r²SCAN+rVV10 gives a surface Hf atom (bonded to 6 O, and to O of the adsorbate; 1.9 Å below the adsorbate-free surface's top heavy atom) beside the adsorbed product of the step O-H* + Ti(OiPr)4 → O-Ti(OiPr)3* + iPrOH on HfO2(-111) (monoclinic, hydroxylated, 2.3 terminal OH + 2.3 bridging OH + 2.3 H2O per nm²) (adsorbed at a surface density of 0.76 × 10¹⁴ per cm²) (remark: the product may have lower forms) a shortest bond length Hf-O of 2.01 Å, a longest bond length Hf-O of 2.28 Å and a bond length Hf-O (to the adsorbate) of 2.16 Å.